| crystal | space group | theory | remark | result |
|---|---|---|---|---|
| tetragonal Cu2InBS4 | I-4 | DFT (r2SCAN) | signs depend on the cell's orientation | d14 -5.5 pC/N; d15 -1.2 pC/N; d31 -1.7 pC/N; d36 -3.2 pC/N |
| Na2Mn2O3 | P43212 | r2SCAN+U and HSE06 | signs depend on the cell's orientation | d14 0.4 pC/N |
| triclinic TiV7O12 | P1 | r2SCAN+U and HSE06 | signs depend on the cell's orientation | d11 1.6 pC/N; d12 -1.8 pC/N; d13 0.8 pC/N; d14 -1.0 pC/N; d15 2.9 pC/N; d16 -5.1 pC/N |
| orthorhombic Cu3NbTe2S2 | Cmm2 | DFT (r2SCAN) | signs depend on the cell's orientation | d15 5.1 pC/N; d24 -7.5 pC/N; d31 0.3 pC/N; d32 -2.6 pC/N; d33 0.2 pC/N |
| cubic TiMnRuSb | F-43m | DFT (r2SCAN) | signs depend on the cell's orientation | d14 -1.8 pC/N |
| rhombohedral BiScTe3 | R3m | r2SCAN+rVV10 and r2SCAN | signs depend on the cell's orientation | d15 -17.7 pC/N; d22 -9.7 pC/N; d31 -2.0 pC/N; d33 -20.4 pC/N |
| Hg2CdS3 | Cc | r2SCAN+rVV10 and r2SCAN | signs depend on the cell's orientation | d11 11.2 pC/N; d12 -11.6 pC/N; d13 0.4 pC/N; d15 15.3 pC/N; d24 17.0 pC/N; d26 -20.9 pC/N |
| hexagonal ordered MoSe0.5S1.5 | P-6m2 | r2SCAN+rVV10 and r2SCAN | signs depend on the cell's orientation | d22 0.0 pC/N |
| genthelvite (Zn4Be3Si3O12S) | - | DFT (r2SCAN) | signs depend on the cell's orientation | d14 1.0 pC/N |
| triclinic FeIn2TeSe3 | P1 | r2SCAN+rVV10 and PBEsol+U | signs depend on the cell's orientation | d11 -0.4 pC/N; d12 1.3 pC/N; d13 -0.9 pC/N; d14 4.4 pC/N; d15 -2.2 pC/N; d16 -0.2 pC/N |
| orthorhombic Gd5Lu3O12 | I212121 | r2SCAN and HSE06 | signs depend on the cell's orientation | d14 0.1 pC/N; d25 0.2 pC/N; d36 0.5 pC/N |
| tetragonal CrHfNbO6 | P42nm | r2SCAN+U and HSE06 | signs depend on the cell's orientation | d15 -2.3 pC/N; d31 -0.8 pC/N; d33 0.0 pC/N |
| orthorhombic BaAgP3O9 | P212121 | DFT (r2SCAN) | signs depend on the cell's orientation | d14 -3.0 pC/N; d25 1.2 pC/N; d36 4.2 pC/N |
| hexagonal Y3CuGeSe7 | P63 | DFT (r2SCAN) | signs depend on the cell's orientation | d14 -2.4 pC/N; d15 -9.2 pC/N; d31 -21.9 pC/N; d33 64.1 pC/N |
| monoclinic ZnBeSe2 | Cm | DFT (r2SCAN) | signs depend on the cell's orientation | d31 0.5 pC/N; d32 -0.3 pC/N; d33 0.0 pC/N; d35 0.0 pC/N |
| monoclinic zirconium pentatelluride | Cm | r2SCAN+rVV10 and r2SCAN | signs depend on the cell's orientation | d11 -1.9 pC/N; d12 -4.1 pC/N; d13 -7.5 pC/N; d15 -53.7 pC/N; d24 -39.7 pC/N; d26 -113 pC/N |